DFT results

1. Sb-substituted polar orthorhombic Hf0.5Zr0.5O2 with Sb on 18.8% of cation sites and 4.69% of the O sites vacant to compensate it, stress-free, single Hf13Zr13Sb6O61 special quasirandom structure, lowest-barrier path found without constraints for polarization reversal in 32 formula units: r²SCAN (remark: not checked against measurements) activation barrier for ferroelectric switching 80.1 meV per formula unit
2. polar orthorhombic (Pca21) ZrO2 with Ca on 3.12% of the cation sites and compensating vacancies on 1.56% of the O sites, (001) film at -2% biaxial strain, one quasi-random Zr31CaO63 cell, uniform polarization reversal with the polar and spacer layers swapping roles: r²SCAN (remark: not checked against measurements) activation barrier for ferroelectric switching 45.5 meV per formula unit, ΔE(reversed − initial), same dopant site occupancy 23.4 meV per formula unit, c-axis spontaneous polarization, half the polarization change on switching 53.7 μC/cm²
3. polar orthorhombic (Pca21) ZrO2 with La on 6.25% of the cation sites and compensating vacancies on 1.56% of the O sites, with the dopants filling adjacent cation planes in turn, normal to the polar phase's c axis, stress-free, Zr30La2O63 cell, uniform polarization reversal with the polar and spacer layers swapping roles: r²SCAN (remark: not checked against measurements) activation barrier for ferroelectric switching 40.9 meV per formula unit, ΔE(reversed − initial), same dopant site occupancy 12.0 meV per formula unit, c-axis spontaneous polarization, half the polarization change on switching 47.6 μC/cm²
4. Ge-doped polar orthorhombic Hf0.5Zr0.5O2 (Pca2₁) with Ge on 6.25% of cation sites, -3% biaxially strained (001) film, disorder represented by a single Hf15Zr15Ge2O64 SQS, concerted polarization flip via Pbcm as the oxygens pass between cations from one side of their plane to the other: LDA (remark: not checked against measurements) activation barrier for ferroelectric switching 107.5 meV per formula unit, ΔE(reversed − initial), same dopant site occupancy 1.4 meV per formula unit, c-axis spontaneous polarization, half the polarization change on switching 72.8 μC/cm²
5. polar orthorhombic (Pca21) HfO2 with Al on 6.25% of the cation sites and compensating vacancies on 1.56% of the O sites, (111) film at -2% biaxial strain, one quasi-random Hf30Al2O63 cell, uniform polarization reversal through the tetragonal structure: HSE06 on r²SCAN+rVV10 geometries (remark: not checked against measurements; the polar phase is strongly distorted; the tetragonal structure is distorted) activation barrier for ferroelectric switching 40.4 meV per formula unit
6. Si-doped polar orthorhombic Hf0.5Zr0.5O2 (Pca2₁) with Si on 6.25% of cation sites, (111) film biaxially strained by 0%, one Hf15Zr15Si2O64 SQS, P reversal in 32 f.u., lowest path found, path unconstrained: r²SCAN+rVV10 (remark: not checked against measurements; may be too low) activation barrier for ferroelectric switching 4.2 meV per formula unit
7. polar orthorhombic (Pca21) Hf0.5Zr0.5O2 with In on 6.25% of the cation sites and Ta on 6.25% of the cation sites, stress-free, one quasi-random Hf14Zr14In2Ta2O64 cell, uniform polarization reversal with the polar and spacer layers swapping roles: LDA (remark: not checked against measurements; another path to the same state is lower) activation barrier for ferroelectric switching 124.5 meV per formula unit
8. polar orthorhombic (Pca21) Hf0.5Zr0.5O2 with La on 3.12% of the cation sites and Ta on 3.12% of the cation sites, stress-free, one quasi-random Hf15Zr15LaTaO64 cell, lowest unconstrained path found for polarization reversal in 32 formula units: GGA-PBEsol (remark: not checked against measurements) activation barrier for ferroelectric switching 47.1 meV per formula unit
9. wurtzite-type Al0.75Sc0.25N with charge-balanced vacancy concentrations of 4.17% on the cation sublattice and 4.17% on the N sublattice, stress-free, single Al34Sc12N46 special quasirandom structure, lowest-barrier path found without constraints for polarization reversal in 48 formula units: HSE06 on r²SCAN+rVV10 geometries (remark: not checked against measurements) activation barrier for ferroelectric switching 51.7 meV per formula unit
10. polar orthorhombic (Pca21) HfO2 with Ca on 3.12% of the cation sites and compensating vacancies on 1.56% of the O sites, (111) film at 0% biaxial strain, one quasi-random Hf31CaO63 cell, lowest unconstrained path found for polarization reversal in 32 formula units: r²SCAN (remark: not checked against measurements) activation barrier for ferroelectric switching 52.5 meV per formula unit
11. wurtzite ZnO, (0001) film at -1% biaxial strain, uniform polarization reversal through the layered hexagonal structure: r²SCAN+rVV10 (remark: not checked against measurements) activation barrier for ferroelectric switching 313.3 meV per formula unit
12. Y,Sc-codoped polar orthorhombic (Pca2_1) HfO2 with Y on 6.25% and Sc on 6.25% of the cation sites and compensating vacancies on 3.12% of the O sites, fully relaxed at zero stress, one Hf28Y2Sc2O62 special quasirandom structure, uniform switching path that exchanges the polar and spacer layers: r²SCAN+rVV10 (remark: not checked against measurements) activation barrier for ferroelectric switching 45.1 meV per formula unit, ΔE(reversed − initial), same dopant site occupancy 16.7 meV per formula unit, c-axis spontaneous polarization, half the polarization change on switching 45.4 μC/cm²
13. polar Pca2₁ orthorhombic HfO2, biaxial strain 0% in the (001) film plane, domain-wall-free switching along the path that swaps polar and spacer layers: GGA-PBEsol (remark: not checked against measurements) activation barrier for ferroelectric switching 82.9 meV per formula unit, c-axis spontaneous polarization, half the polarization change on switching 54.4 μC/cm²
14. La-substituted polar orthorhombic Hf0.5Zr0.5O2 with La on 6.25% of cation sites and 1.56% of the O sites vacant to compensate it, film orientation (111), biaxial strain -2%, one Hf15Zr15La2O63 SQS, switching path: uniform, via tetragonal: HSE06 on r²SCAN+rVV10 geometries (remark: not checked against measurements) activation barrier for ferroelectric switching 55.0 meV per formula unit
15. wurtzite GaN co-doped with Be (16.7% of cation sites) and Sn (16.7% of cation sites), σ = 0, Ga32Be8Sn8N48 SQS (one configuration), homogeneous P reversal, wurtzite → h-BN-like → inverted wurtzite: HSE06 on r²SCAN+rVV10 geometries (remark: not checked against measurements) activation barrier for ferroelectric switching 395.1 meV per formula unit
16. wurtzite Al0.75Sc0.25N containing 16.7 at.% yttrium relative to total cations, (0001) film biaxially strained by +3%, one Al28Sc12Y8N48 SQS, P reversal in 48 f.u., lowest path found, path unconstrained: r²SCAN+rVV10 (remark: not checked against measurements) activation barrier for ferroelectric switching 32.4 meV per formula unit
17. Gd-substituted polar orthorhombic ZrO2 with Gd on 6.25% of cation sites and 1.56% of the O sites vacant to compensate it, -2% biaxially strained (001) film, disorder represented by a single Zr30Gd2O63 SQS, concerted polarization flip via Pbcm as the oxygens pass between cations from one side of their plane to the other: r²SCAN+rVV10 (remark: not checked against measurements) activation barrier for ferroelectric switching 140.3 meV per formula unit, ΔE(reversed − initial), same dopant site occupancy 18.0 meV per formula unit, c-axis spontaneous polarization, half the polarization change on switching 68.2 μC/cm²
18. wurtzite GaN containing 8.33 at.% yttrium relative to total cations, (0001) film biaxially strained by -1%, one Ga44Y4N48 SQS, P reversal in 48 f.u., lowest path found, path unconstrained: LDA (remark: not checked against measurements) activation barrier for ferroelectric switching 105.2 meV per formula unit
19. wurtzite GaN containing 33.3 at.% yttrium relative to total cations, (0001) film biaxially strained by +3%, one Ga32Y16N48 SQS, P reversal in 48 f.u., lowest path found, path unconstrained: GGA-PBEsol (remark: not checked against measurements) activation barrier for ferroelectric switching 46.1 meV per formula unit
20. polar Pca2₁ orthorhombic Hf0.5Zr0.5O2, (111) film biaxially strained by -3%, one Hf16Zr16O64 SQS, P reversal in 32 f.u., lowest path found, path unconstrained: GGA-PBEsol (remark: not checked against measurements; the path passes a structure below both polar states) activation barrier for ferroelectric switching 19.9 meV per formula unit
21. polar orthorhombic (Pca21) Hf0.5Zr0.5O2 with Al on 6.25% of the cation sites and compensating vacancies on 1.56% of the O sites, (111) film at +1% biaxial strain, one quasi-random Hf15Zr15Al2O63 cell, uniform polarization reversal through the tetragonal structure: r²SCAN+rVV10 (remark: not checked against measurements; the tetragonal structure is distorted) activation barrier for ferroelectric switching 47.6 meV per formula unit, ΔE(reversed − initial), same dopant site occupancy 38.6 meV per formula unit, c-axis spontaneous polarization, half the polarization change on switching 40.8 μC/cm², spontaneous polarization in the film thickness direction 23.5 μC/cm²
22. wurtzite AlN containing 8.33 at.% boron relative to total cations, stress-free, single Al44B4N48 special quasirandom structure, lowest-barrier path found without constraints for polarization reversal in 48 formula units: r²SCAN (remark: not checked against measurements) activation barrier for ferroelectric switching 81.2 meV per formula unit
23. polar orthorhombic (Pca21) ZrO2 with Ge on 6.25% of the cation sites and uncompensated vacancies on 3.12% of the O sites, stress-free, one quasi-random Zr30Ge2O62 cell, uniform polarization reversal with oxygen crossing the cation planes, through Pbcm: GGA-PBEsol (remark: not checked against measurements) activation barrier for ferroelectric switching 123.3 meV per formula unit, ΔE(reversed − initial), same dopant site occupancy -2.2 meV per formula unit, c-axis spontaneous polarization, half the polarization change on switching 70.5 μC/cm²
24. polar o-HfO2 co-doped with cation-site Nb (12.5%) and anion-site N (6.25%), stress-free, single Hf28Nb4O60N4 special quasirandom structure, lowest-barrier path found without constraints for polarization reversal in 32 formula units: GGA-PBEsol (remark: not checked against measurements) activation barrier for ferroelectric switching 58.4 meV per formula unit
25. polar Pca2₁ orthorhombic ZrO2, biaxial strain -2% in the (001) film plane, domain-wall-free switching along the path that swaps polar and spacer layers: HSE06 on r²SCAN+rVV10 geometries (remark: not checked against measurements) activation barrier for ferroelectric switching 42.7 meV per formula unit
26. wurtzite ZnO co-doped with Na (16.7% of cation sites) and Al (16.7% of cation sites), stress-free, single Zn32Na8Al8O48 special quasirandom structure, lowest-barrier path found without constraints for polarization reversal in 48 formula units: r²SCAN (remark: not checked against measurements) activation barrier for ferroelectric switching 41.4 meV per formula unit
27. Bi-substituted polar orthorhombic HfO2 with Bi on 12.5% of cation sites and 3.12% of the O sites vacant to compensate it, no applied stress, one quasirandom Hf28Bi4O62 supercell, single-domain homogeneous reversal by way of the T phase (P4_2/nmc): r²SCAN (remark: not checked against measurements) activation barrier for ferroelectric switching 72.3 meV per formula unit, ΔE(reversed − initial), same dopant site occupancy 35.1 meV per formula unit, c-axis spontaneous polarization, half the polarization change on switching 38.6 μC/cm²
28. Mg-substituted polar orthorhombic ZrO2 with Mg on 3.12% of cation sites and 1.56% of the O sites vacant to compensate it, uniform switching with polar-spacer interchange, (001) film, ε_biax = -1%, one quasirandom Zr31MgO63 cell: HSE06 on r²SCAN+rVV10 geometries (remark: not checked against measurements) activation barrier for ferroelectric switching 41.1 meV per formula unit
29. polar orthorhombic (Pca21) HfO2 with La on 6.25% of the cation sites, Ce on 3.12% of the cation sites and compensating vacancies on 1.56% of the O sites, stress-free, one quasi-random Hf29La2CeO63 cell, uniform polarization reversal through the tetragonal structure: LDA (remark: not checked against measurements; the tetragonal structure is distorted) activation barrier for ferroelectric switching 57.9 meV per formula unit, ΔE(reversed − initial), same dopant site occupancy 34.0 meV per formula unit, c-axis spontaneous polarization, half the polarization change on switching 48.2 μC/cm²
30. polar orthorhombic (Pca21) Hf0.5Zr0.5O2 with W on 12.5% of the cation sites and compensating vacancies on 6.25% of the cation sites, stress-free, one quasi-random Zr14Hf12W4O64 cell, uniform polarization reversal with the polar and spacer layers swapping roles: LDA (remark: not checked against measurements; the polar phase is strongly distorted) activation barrier for ferroelectric switching 36.1 meV per formula unit, ΔE(reversed − initial), same dopant site occupancy 15.8 meV per formula unit, c-axis spontaneous polarization, half the polarization change on switching 47.6 μC/cm²
31. Mg-substituted polar orthorhombic Hf0.5Zr0.5O2 with Mg on 3.12% of cation sites and 1.56% of the O sites vacant to compensate it, -3% biaxially strained (001) film, disorder represented by a single Zr16Hf15MgO63 SQS, concerted polarization flip via Pbcm as the oxygens pass between cations from one side of their plane to the other: r²SCAN+rVV10 (remark: not checked against measurements) activation barrier for ferroelectric switching 104.7 meV per formula unit, ΔE(reversed − initial), same dopant site occupancy 1.0 meV per formula unit, c-axis spontaneous polarization, half the polarization change on switching 64.5 μC/cm²
32. lanthanum-doped wurtzite AlN (25% of cation sites) with dopants filling consecutive basal planes in turn, homogeneous ferroelectric switching via the layered hexagonal (h-BN-like) state, Al36La12N48 supercell, zero external stress: HSE06 on r²SCAN+rVV10 geometries (remark: not checked against measurements; the saddle didn't fully converge; the band's highest image may be no saddle) activation barrier for ferroelectric switching 239.7 meV per formula unit